K₃In₂RhO₆ (C2/m) was studied in r²SCAN shifted to the HSE06 gap, where its n(589 nm, E ⊥ ab) equals 1.94, its real part of the refractive index for E ∥ a at 589 nm equals 2.11 and its n_b(589 nm) equals 2.11.
CsPbRhCl₆ (P312) was studied in r²SCAN+rVV10 shifted to the HSE06 gap, where its RI at 589 nm (polarization ⊥ c) equals 1.90 and its refractive index along the c axis at 589 nm equals 1.85.
Measurements on Eu(OH)3 (P63/m) find a refractive index of 1.735 (at 589 nm). hexagonal europium(III) hydroxide was studied in r²SCAN shifted to the HSE06 gap, where its RI at 589 nm (polarization ⊥ c) equals 1.78 and its refractive index along the c axis at 589 nm equals 1.89.
Within r²SCAN+rVV10 shifted to the HSE06 gap, C₅H₈ClN₅O₆ (P1̄) is found to have a RI at 589 nm (vibration direction 51° from a) of 1.53, an index of refraction at 589 nm along a principal axis tilted 29° from b of 1.85 and a principal index of refraction at λ = 589 nm with vibration direction 39° from c of 2.03.
Within r²SCAN shifted to the HSE06 gap + SOC, SnAt2 (P63mc) is found to have a RI at 589 nm (polarization ⊥ c) of 4.15 and a refractive index along the c axis at 589 nm of 3.66.
C4H6ClN3O4 (P21/c) was studied in r²SCAN+rVV10 shifted to the HSE06 gap, where its RI at 589 nm (vibration direction 30° from a) equals 1.69, its n_b(589 nm) equals 1.72 and its principal index of refraction at λ = 589 nm with vibration direction 12° from c equals 1.82.
Within r²SCAN+rVV10 shifted to the HSE06 gap, Rb3La2PrTe6 (C2/m) is found to have a n(589 nm, E ⊥ ab) of 2.54, a n_b(589 nm) of 2.81 and a real part of the refractive index for E ∥ a at 589 nm of 2.81.
C₉H₇Cl₂NO (P1̄) was studied in r²SCAN+rVV10 shifted to the HSE06 gap, where its index of refraction at 589 nm along a principal axis tilted 32° from b equals 1.62, its RI at 589 nm (vibration direction 21° from a) equals 2.16 and its principal index of refraction at λ = 589 nm with vibration direction 48° from c equals 2.23.
Ba₂Ru₃O₈ (C2/m) was studied in r²SCAN shifted to the HSE06 gap, where its refractive index at 589 nm normal to the bc plane equals 2.22, its principal index of refraction at λ = 589 nm with vibration direction 4° from c equals 2.91 and its refractive index n for 589 nm light polarised nearly perpendicular to (010) equals 3.61.
Within r²SCAN+rVV10 shifted to the HSE06 gap, K₃Sm₂HoTe₆ (C2/m) is found to have a n(589 nm, E ⊥ ab) of 2.59, a n_b(589 nm) of 2.92 and a real part of the refractive index for E ∥ a at 589 nm of 2.92.
Within r²SCAN shifted to the HSE06 gap, PbCuAsS3 (Pmn21) is found to have a real part of the refractive index for E ∥ a at 589 nm of 3.16, a n_b(589 nm) of 3.24 and a refractive index along the c axis at 589 nm of 3.14.
C₄H₈AgFN₈ (P1̄) was studied in r²SCAN+rVV10 shifted to the HSE06 gap, where its index of refraction at 589 nm along a principal axis tilted 49° from b equals 1.59, its principal index of refraction at λ = 589 nm with vibration direction 46° from c equals 1.67 and its RI at 589 nm (vibration direction 30° from a) equals 2.07.